DFT results

Q: What does r2SCAN give for rhombohedral Ni3S8 (R-3, No. 148)?
A: The density is 4.03 g/cm³, the energy above competing phases is 55 meV/atom, the cohesive energy is 3.71 eV/atom and the states at Fermi level is 0.32 per eV per atom.

Q: What does r2SCAN give for L21 Pd2HfIn?
A: The density is 11.99 g/cm³, the energy above competing phases is -26 meV/atom, the cohesive energy is 4.97 eV/atom and the states at Fermi level is 0.55 per eV per atom.

Q: What does r2SCAN give for tetragonal NiAlSi2P4 (I-42m, No. 121)?
A: The density is 3.08 g/cm³, the energy above competing phases is 62 meV/atom, the cohesive energy is 4.26 eV/atom and the states at Fermi level is 0.43 per eV per atom.

Q: What does r2SCAN give for rhombohedral YAlO3 (yttrium orthoaluminate) (R-3c, No. 167)?
A: The density is 5.39 g/cm³, the energy above competing phases is 26 meV/atom and the cohesive energy is 6.86 eV/atom.
As measured, YAlO3 (orthorhombic, Pnma) has a density of 5.35 g/cm³ (single crystal, undoped).

Task: estimate the r2SCAN+rVV10 result for trigonal Li3CuBr3Cl (P3m1, No. 156).
Answer: density 3.29 g/cm³, energy above competing phases 34 meV/atom and cohesive energy 3.30 eV/atom

Q: What does r2SCAN+D4 give for BiSeBr (Pnma)?
A: The density is 6.71 g/cm³ and the energy above competing phases is -20 meV/atom.
In the lab, it shows a density of 6.94 g/cm³ (298 K, X-ray).

Q: What does r2SCAN give for Nb2Be (I4/mcm)?
A: The density is 7.27 g/cm³, the energy above competing phases is 13 meV/atom, the cohesive energy is 5.67 eV/atom and the states at Fermi level is 0.73 per eV per atom.

Q: What does r2SCAN give for RbTeO2F (P21/m)?
A: The density is 4.04 g/cm³, the energy above competing phases is 96 meV/atom and the cohesive energy is 3.64 eV/atom.